Calculated properties

Ru2Co3Ni5Ag6 (space group P1, No. 1)
functional: DFT-HSE06
remark: doubtful: it includes the strain energy of another functional's geometry
mixing enthalpy with respect to Cm RuCo4Ag3 and Cm RuNi4Ag3: -6.878 meV/atom